Calculated properties

We ran r²SCAN+rVV10 on a substrate-free Hf0.5Zr0.5O2 film with a thickness of 8 cation layers, cut parallel to the (011) plane of the polar Pca21 crystal (c as the polar axis, Hf layers alternating with Zr layers, 37 Å² surface cell with 4 H2O added to each side and 1 H⁺ removed from the positive side and placed on the negative side) (remark: not checked against measurements) and found that its in-plane surface stress τ in the direction of the 5.25 Å cell vector (positive in tension) is -0.45 N/m and its magnitude of the shear component of the surface stress along the 5.25 Å axis is 0.40 N/m.